Mn2CrGe (F-43m) by r²SCAN => Mn 3d partial density of states at the Fermi level per eV per Mn atom 0.47, Cr 3d partial density of states at the Fermi level per eV per Cr atom 0.38, Ge 4s partial density of states at the Fermi level per eV per Ge atom 0.019, Ge 4p partial density of states at the Fermi level per eV per Ge atom 0.20
LuY3S4 (C2/m) by r²SCAN => Lu 5d partial density of states at the Fermi level per eV per Lu atom 0.58, Lu 4f partial density of states at the Fermi level per eV per Lu atom 0.003, Y 4d partial density of states at the Fermi level per eV per Y atom 0.76, S 3p partial density of states at the Fermi level per eV per S atom 0.076
BaPt4Zn6 (P-6m2) by r²SCAN => Ba 5d partial density of states at the Fermi level per eV per Ba atom 0.55, Pt 5d partial density of states at the Fermi level per eV per Pt atom 0.20, Zn 3d partial density of states at the Fermi level per eV per Zn atom 0.009
Ca4CuIn12 (Im-3m) by r²SCAN => Ca 3d partial density of states at the Fermi level per eV per Ca atom 0.44, Cu 3d partial density of states at the Fermi level per eV per Cu atom 0.068, In 5s partial density of states at the Fermi level per eV per In atom 0.086, In 5p partial density of states at the Fermi level per eV per In atom 0.36
Ni2ZnAl2 (P-3m1) by r²SCAN => Ni 3d partial density of states at the Fermi level per eV per Ni atom 0.40, Zn 3d partial density of states at the Fermi level per eV per Zn atom 0.019, Al 3p partial density of states at the Fermi level per eV per Al atom 0.35
Au6Ge2Bi (C2/m) by r²SCAN => Au 5d partial density of states at the Fermi level per eV per Au atom 0.098, Ge 4s partial density of states at the Fermi level per eV per Ge atom 0.087, Ge 4p partial density of states at the Fermi level per eV per Ge atom 0.46, Bi 6s partial density of states at the Fermi level per eV per Bi atom 0.022, Bi 6p partial density of states at the Fermi level per eV per Bi atom 0.58
CrB-type PrNi by r²SCAN => Pr 5d partial density of states at the Fermi level per eV per Pr atom 0.88, Ni 3d partial density of states at the Fermi level per eV per Ni atom 0.37
Tb2Al (Pnma) by r²SCAN => Tb 5d partial density of states at the Fermi level per eV per Tb atom 0.89, Al 3p partial density of states at the Fermi level per eV per Al atom 0.35
La2Sc3Pt4 (P21/c) by r²SCAN => La 5d partial density of states at the Fermi level per eV per La atom 0.97, La 4f partial density of states at the Fermi level per eV per La atom 0.13, Sc 3d partial density of states at the Fermi level per eV per Sc atom 0.91, Pt 5d partial density of states at the Fermi level per eV per Pt atom 0.12
RbFeOsP2 (I-4m2) by r²SCAN => Fe 3d partial density of states at the Fermi level per eV per Fe atom 0.97, Os 5d partial density of states at the Fermi level per eV per Os atom 0.90, P 3p partial density of states at the Fermi level per eV per P atom 0.25
Ca2AlSi2 (P4/mbm) by r²SCAN => Ca 3d partial density of states at the Fermi level per eV per Ca atom 0.44, Al 3p partial density of states at the Fermi level per eV per Al atom 0.27, Si 3p partial density of states at the Fermi level per eV per Si atom 0.33
Co5Ir3 (C2/c) by r²SCAN => Co 3d partial density of states at the Fermi level per eV per Co atom 0.84, Ir 5d partial density of states at the Fermi level per eV per Ir atom 0.82